First-principles data

transition-state theory on r2SCAN+rVV10 predicts that the reaction O-SiMe(OMe)2* + H2O → O-SiMe(OH)(OMe)* + MeOH (co-reactant's ligand exchange; following O-H* + SiMe(OMe)3 → O-SiMe(OMe)2* + MeOH; the grafted Si is bonded to one O of the surface) on a-SiO2 surface, OH coverage 4.1 nm⁻² (in-plane supercell area 1.45 nm²) (remark: this method missed its lab check on barriers; one patch of a glass that a learned potential made) has a log rate (base 10, s⁻¹ per free site) with the gas at 1 Torr as the initial state, at 100 °C of -6.1, a log rate (base 10, s⁻¹ per free site) with the gas at 1 Torr as the initial state, at 200 °C of -4.6, a log rate (base 10, s⁻¹ per free site) with the gas at 1 Torr as the initial state, at 300 °C of -3.7, a log rate (base 10, s⁻¹ per free site) with the gas at 1 Torr as the initial state, at 400 °C of -3.0, a log10 of the surface reaction rate constant in s⁻¹, starting from the adsorbed state, at 100 °C of -2.0 and a log10 of the surface reaction rate constant in s⁻¹, starting from the adsorbed state, at 200 °C of 0.8. transition-state theory on r2SCAN+rVV10 predicts that the reaction AsH3(g) → AsH2* + H* (dissociative adsorption) at the two atoms of one dimer (bare Si and bare Si) on 2×1-reconstructed clean Si(001) surface at +3.0% biaxial in-plane strain (in-plane supercell area 2.51 nm²) (remark: this method missed its lab check on barriers) has a log rate (base 10, s⁻¹ per free site) with the gas at 1 Torr as the initial state, at 800 °C of 4.5, a log rate (base 10, s⁻¹ per free site) with the gas at 1 Torr as the initial state, at 1000 °C of 4.3, a log10 of the surface reaction rate constant in s⁻¹, starting from the adsorbed state, at 400 °C of 9.2, a log10 of the surface reaction rate constant in s⁻¹, starting from the adsorbed state, at 600 °C of 10.0, a log10 of the surface reaction rate constant in s⁻¹, starting from the adsorbed state, at 800 °C of 10.5 and a log10 of the surface reaction rate constant in s⁻¹, starting from the adsorbed state, at 1000 °C of 10.9.